compound & symmetry & system & functional & remark & result & measured \\
\hline
InSb (indium antimonide) & Pa-3, no. 205 & - & r2SCAN+rVV10 & - & theoretical density 6.24 g/cm³; E_compound − E_competing phases 71 meV/atom; E_coh 2.85 eV per atom; electronic DOS g(EF) 0.03 per eV per atom & InSb (F-43m): density = 5.78 g/cm³ (300 K); InSb (zincblende, F-43m): cohesive energy = 128 kcal/mol \\
SrCoMoN3 (strontium cobalt molybdenum nitride) & P-1, no. 2 & - & r²SCAN & - & maximum local moment m_max 1.57 μ_B; saturation magnetization 0.00 T; energetic preference for ferromagnetism over the lowest-lying alternative ordering -75 meV per magnetic atom & - \\
cubic langbeinite Tl2Mn2(SO4)3 & - & - & r2SCAN+U+rVV10 & the magnetic order is undecided & magnetic moment 0.00 Bohr magnetons per atom & - \\
Cu3(AsO4)2 & P-1, no. 2 & - & r2SCAN+U & - & compression modulus 75 GPa & - \\
MoCrRu4ZnAl & P4/mmm, no. 123 & (100) surface plane & PBEsol & - & γ_surf 2.65 J/m² & - \\
K2SiC23N(PF6)F6 & P1, no. 1 & - & r2SCAN+rVV10 & - & rigidity modulus 57 GPa; Young modulus 139 GPa & - \\
LaMn3AlN4 (lanthanum manganese aluminum nitride) & P21/c, no. 14 & - & r²SCAN & - & maximum local moment m_max 3.73 μ_B; saturation magnetization 0.00 T; energetic preference for ferromagnetism over the lowest-lying alternative ordering -324 meV per magnetic atom & - \\
YInN2 (yttrium indium nitride) & R-3m, no. 166 & - & r2SCAN+rVV10 & - & theoretical density 7.14 g/cm³; E_compound − E_competing phases 62 meV/atom; E_coh 5.18 eV per atom & - \\
AlVN2 (aluminum vanadium nitride) & P63/mmc, no. 194 & - & r²SCAN & - & theoretical density 5.30 g/cm³; E_compound − E_competing phases 127 meV/atom; E_coh 5.83 eV per atom & - \\
Cs3AuPb2Sn2 intermetallic & Pmmn, no. 59 & (110) surface plane & r2SCAN+rVV10 & - & γ_surf 0.26 J/m² & - \\
NdMnAsO & P4/nmm & - & r²SCAN & - & ΔEf -2.11 eV per atom & - \\
antiperovskite Ni3InN & - & (111) surface plane, spin-unpolarized & r²SCAN & - & work function 4.85 eV & - \\
Cr4Tc2NiAl2B6 & Cmmm, no. 65 & - & r²SCAN & - & ΔEf -0.48 eV per atom & - \\
Pr2PtGeRu2O12 & P312, no. 149 & - & r2SCAN+rVV10 & - & stabilisation energy of spiral magnetic order with respect to the lowest-energy collinear order 0.2 meV per magnetic atom & - \\
PtAu2MoO6 (platinum gold molybdenum oxide) & Cmmm, no. 65 & - & r²SCAN & - & maximum local moment m_max 0.45 μ_B; saturation magnetization 0.00 T; absolute spin polarisation at the Fermi level 0.00 %; energetic preference for ferromagnetism over the lowest-lying alternative ordering -23 meV per magnetic atom & - \\
MgZn3S4 (magnesium zinc sulfide) & I4/mmm, no. 139 & - & r²SCAN & - & rigidity modulus 54 GPa; Young modulus 135 GPa & - \\